DFT results

We ran DFT (LDA) on Ge₂ScGaTe₅ (space group P3m1) (remark: doubtful: the cell and its end members may not have kept one structure) and found that its mixing energy relative to Ge₂Ga₂Te₅ and Ge₂Sc₂Te₅ in the P3̄m1 structure is -3.125 meV atom⁻¹.